P replacing one Si atom near the interface of the HfO<sub>2</sub>/Si(001) stack after H addition, top interface HfO<sub>2</sub>/Si(001), no. 1, 0.4 Å on the Si side by r²SCAN (remark: one site in one model; includes a wider rearrangement of the stack; the same calculation in HSE06 missed its lab check) → trap energy E<sub>T</sub> − E<sub>V</sub> for the 0/-2 transition, referenced to the Si valence band 0.35 eV
O vacancy with added Cl near the interface of HfO<sub>2</sub>/SiO<sub>2</sub> on Si(001), depth 0.1 Å into a-SiO<sub>2</sub> above interface 1, the upper Si(001) face by HSE (remark: one site in one model; a metastable level; the passivant doesn't stay bonded at the defect; its rebonding leaves an atom further out short of a bond; this method missed its lab check) → trap energy E<sub>T</sub> − E<sub>V</sub> for the +1/0 transition, referenced to the Si valence band 0.34 eV